At the r2SCAN+rVV10 level, MnTiF6 in Fm-3m, No. 225 (remark: doubtful) shows a mean electron effective mass of 3.41 m_e. According to DFT (r2SCAN), TlHgInCl6 in P312, No. 149 has a mean electron effective mass of 0.81 m_e. At the DFT (r2SCAN) level, ordered Sn0.5Si0.375Ge0.125 in P3m1, No. 156 shows a mean electron effective mass of 0.09 m_e. At the HSE06+D3 level, MgPbBr4 in P2/m, No. 10 shows a mean electron effective mass of 0.56 m_e. According to rSCAN, zircon ScVO4 has a mean electron effective mass of 1.09 m_e. At the hybrid DFT (HSE06) level, Mg2TiGeN4 in Pmn2_1, No. 31 shows a mean electron effective mass of 1.20 m_e. At the DFT (r2SCAN) level, Ag4Hg2Sn2SOTe6 in Cm, No. 8 (remark: doubtful: the gap is so narrow that the bands may be inverted) shows a mean electron effective mass of 0.07 m_e. At the DFT-PBEsol level, ordered BaSe0.75Te0.25 in I4/mmm, No. 139 (remark: doubtful) shows a mean electron effective mass of 0.37 m_e. According to TASK, SrCaSn in F-43m, No. 216 has a mean electron effective mass of 0.48 m_e. At the DFT (r2SCAN) level, ordered Sr1.5Ca0.5SnO4 in Amm2, No. 38 shows a mean electron effective mass of 0.37 m_e. At the MS0 level, RbAuSeS2 in C2/c shows a mean electron effective mass of 0.63 m_e. According to DFT (LDA), MgAg2TiS4 in I-4, No. 82 has a mean electron effective mass of 1.03 m_e. According to DFT (LDA), a two-dimensional structure of ZrBrCl in R3m, No. 160 (3-layer stack) (remark: doubtful: the gap is so narrow that the bands may be inverted) has a mean electron effective mass of 0.79 m_e. According to hybrid DFT (HSE06), Cd3HgS2Te2 in P3m1 has a mean electron effective mass of 0.10 m_e. At the r2SCAN+D3(BJ) level, AsSeCl in P21/m shows a mean electron effective mass of 0.58 m_e. According to GLLB-SC, a two-dimensional structure of TeAsCl in P3m1, No. 156 (2-layer stack) has a mean electron effective mass of 0.21 m_e.